Simulation summary

When pyrite-type SiO2 (at 6 GPa) is calculated with HSE06, the lowest optical phonon at the zone centre (negative if imaginary) is 348.2 cm⁻¹.
We ran r²SCAN+SOC on Ba2N2H (space group C2/c) (+1% biaxial strain in the (001) plane) and found that its volume is 21.0 Å³ per atom.